## reaction Al(C2H5)2* + TaCl5* → Al(C2H5)2Cl* + TaCl4* on the Al-terminated Al3Ta(110) surface
harmonic transition-state theory on rev-vdW-DF2 results
remark: this method missed its lab check on barriers
log10 of the forward rate constant in s⁻¹ at 200 °C, per site at unit coverages: 11.2
log10 of the forward rate constant in s⁻¹ at 300 °C, per site at unit coverages: 11.2
log10 of the forward rate constant in s⁻¹ at 400 °C, per site at unit coverages: 11.2

## the reaction MoO(N(CH3)2)* → Mo(N(CH3)2)* + O* on Mo(321)
harmonic transition-state theory on r2SCAN+rVV10//rev-vdW-DF2 results
remark: the same calculation in rev-vdW-DF2 missed its lab check on barriers
log10(k_f/s⁻¹) at 200 °C: 6.1
log10(k_f/s⁻¹) at 300 °C: 7.3
log10(k_f/s⁻¹) at 400 °C: 8.1
log10 of the backward rate constant in site⁻¹ s⁻¹ at 300 °C and unit coverages: 7.1

## reaction SiI* + H* → HI* + Si* on Ru/Si-terminated CsCl-type RuSi(110)
harmonic transition-state theory on optB88-vdW//rev-vdW-DF2 results
remark: the same calculation in rev-vdW-DF2 missed its lab check on barriers
log10 of the forward rate constant in s⁻¹ at 200 °C, per site at unit coverages: -2.2
log10 of the forward rate constant in s⁻¹ at 300 °C, per site at unit coverages: 0.5
log10 of the forward rate constant in s⁻¹ at 400 °C, per site at unit coverages: 2.4
log10 of the backward rate constant in site⁻¹ s⁻¹ at 300 °C and unit coverages: 10.2

## Ti(C2H5)(CH3)Cl2* -> Ti(C2H4)(CH3)Cl2* + H* on γ-TiAl(110) with Al termination
harmonic transition-state theory on optB88-vdW//rev-vdW-DF2 results
remark: the same calculation in rev-vdW-DF2 missed its lab check on barriers; further bonds break past the saddle
log10(k_f/s⁻¹) at 200 °C: 3.3
log10(k_f/s⁻¹) at 300 °C: 4.9
log10(k_f/s⁻¹) at 400 °C: 6.1
log10 of the backward rate constant in site⁻¹ s⁻¹ at 300 °C and unit coverages: 4.9